Task: estimate the GGA-PBEsol result for randomly distributed Ca vacancies in rhombohedral CaSi2 (calcium disilicide) [No. 166] (c = 6.1/100 per lattice site, or 18% relative to Ca sites only).
Answer: typical Ca–Ca nearest-neighbor distance 3.80 Å, typical separation of Ca from its nearest Si neighbour 2.96 Å and typical Si–Si nearest-neighbor distance 2.36 Å

Q: What does r2SCAN+rVV10 give for the 180° domain boundary on (21-30) in wurtzite Al0.917B0.083N (IDB* structure, kink-kink separation 2.5 cells, kink-mediated wall motion using the existing kinks, one random occupation of 216 sites)?
A: The d_mean(Al) inside a domain is 1.884 Å, the d_mean(B) inside a domain is 1.666 Å, the d_mean(Al) at the domain wall is 1.878 Å and the d_mean(B) at the domain wall is 1.639 Å.

Q: What does GGA-PBEsol give for Cl impurity diffusion in bulk bcc-W (remark: the same calculation in r2SCAN missed its lab check)?
A: The diffusion barrier of the Cl_WV_W pair is 2.60 eV and the migration barrier of the Cl interstitial or interstitialcy is 0.08 eV.

Task: estimate the DFT-LDA result for perovskite SrTiO3:Al,F (1 Al_Ti + 1 F_O per 4 f.u.) (lowest-energy config. found, stress = 0, SG P4, pseudocubic a ≤ b ≤ c) (remark: not checked against measurements).
Answer: lattice constant a 3.810 Å, unit-cell edge length b 3.810 Å, cell length c 3.876 Å, V per formula unit 56.28 Å³ and mean bridging-anion bond angle between neighbouring octahedra 173.5 deg

Task: estimate the r2SCAN ΔSCF on r2SCAN+rVV10 geometries result for an N atom (in a molecule with no bond to the surface; bonded to 2 C and Zr; accepting an H bond from O; one of 4 alike) of intact adsorbed Zr(NEtMe)4 on amorphous SiO2 with 4.1 OH per nm² (coverage 0.69 per nm²) (remark: its lab check passed, but had no case like this; one small patch, and a learned potential made the glass; the surface is metastable, as it has a lower form; at best metastable, as a reacted form is lower).
Answer: N 1s binding energy (referenced to the vacuum level of the adsorbate-free surface, calibrated to one measured line) 403.38 eV

Task: estimate the r2SCAN+rVV10 result for the etch step *In + *OH + HBr(g) → *In-Br + H2O(g) (HBr turning OH into H2O, with its Br going to In; once the site has reacted with 1 HBr) on clean amorphous InGaZnO4 surface (1.16 nm² surface cell) (remark: one patch of a glass that a learned potential made; the reference surface relaxed to a lower form).
Answer: difference in zero-point energy between the transition state and the adsorbed state (TS minus adsorbed) -0.04 eV, change in zero-point energy from the separated reactants to the transition state -0.01 eV and ΔZPE of adsorption before reaction 0.03 eV

Task: estimate the RPA@PBEsol//r2SCAN+rVV10 result for trimethylchlorosilane adsorbed on clean TiN(100) (non-dissociative adsorption, θ = 0.86 nm⁻²) (remark: not checked against measurements; at best metastable, as a reacted form is lower in r2SCAN+rVV10).
Answer: ΔE_ads (negative means binding) -0.50 eV

Task: estimate the HISS + one-dimensional multiphonon theory with HSE06 coupling result for a tungsten substitutional (WSi) in diamond cubic silicon [No. 227] (spin-polarized, total moment 2 μB at charge state 0 and 1 μB at charge state -1) (remark: such values missed their lab check badly, and real capture can be far faster).
Answer: direct multiphonon electron capture cross-section at 300 K, charge state 0 6.7e-16 cm²

Q: What does r2SCAN meta-GGA give for hexagonal Ru (ruthenium) [No. 194] (pure shear stress on the (11-22) plane in the [11-2-3] direction)?
A: The Ru–Ru distance for the most elongated Ru–Ru neighbor pair under 0% shear strain is 2.704 Å, the Ru–Ru distance for the most elongated Ru–Ru neighbor pair under 1.4% shear strain is 2.722 Å, the Ru–Ru distance for the most elongated Ru–Ru neighbor pair under 3.5% shear strain is 2.752 Å, the Ru–Ru distance for the most elongated Ru–Ru neighbor pair under 7% shear strain is 2.806 Å, the Ru–Ru distance for the most elongated Ru–Ru neighbor pair under 10.5% shear strain is 2.866 Å and the Ru–Ru distance for the most elongated Ru–Ru neighbor pair under 14% shear strain is 2.933 Å.

Q: What does PBEsol on rescaled r2SCAN geometries give for a freestanding 0.66-nm-thick (111)-oriented thin film of cubic Rh (rhodium metal) [No. 225] (slab of 3 atomic layers, ordered H adlayer (8 atoms/nm²) on the top surface, 300 K, transport along [10-1]) (remark: not checked against measurements; functionals differ widely on its moments)?
A: The ballistic-limit G/W (chemical potential shift Δμ = -0.2 eV) is 17.0 G₀/nm, the ballistic-limit G/W (chemical potential shift Δμ = -0.1 eV) is 16.4 G₀/nm, the ballistic-limit G/W (chemical potential shift Δμ = +0.1 eV) is 15.8 G₀/nm and the ballistic-limit G/W (chemical potential shift Δμ = +0.2 eV) is 16.0 G₀/nm.

Q: What does HSE06 on r2SCAN geometries give for an O atom (bonded to 2 Ga and 1 Zn; 1.90 Å from the defect) at interstitial H (charge +1; as a hydroxyl; nearest metals Ga at 2.5 Å, Zn at 2.6 Å, Zn at 2.6 Å, Ga at 2.7 Å and In at 2.7 Å) in amorphous In-Ga-Zn oxide (In:Ga:Zn = 1:1:2) (remark: such values missed their lab check; a learned potential made the glass)?
A: The C_Q (e²qQ/h) of ¹⁷O is 4.82 MHz.

Q: What does r2SCAN-D4/SMD//B3LYP-D4 with no outer waters give for the aqueous equilibrium [Co(H2O)6]²⁺ + C3H5NO2S²⁻ ⇌ [Co(C3H5NO2S)(H2O)3] + 3 H2O (ligand, in any protonation state: L-cysteinate) (remark: the same calculation in ωB97M-V/SMD missed its lab check; the method's mean absolute error on like measurements is 8.8 log units)?
A: The log10 of the stability constant at 25 °C is 28.7.